DFT results

At the DFT-PBEsol level, GaAl3N4 (No. 215) shows an a of 4.407 Å.
According to r²SCAN+rVV10, In substituting for Ge in SnGeSTe (R3m) (1 in 7) has an a of 4.150 Å, a cell length c of 21.10 Å, a mean dopant–neighbour distance over the 6 closest atoms of 2.937 Å and a ΔV/V (per-atom volumes) of 0.507 %.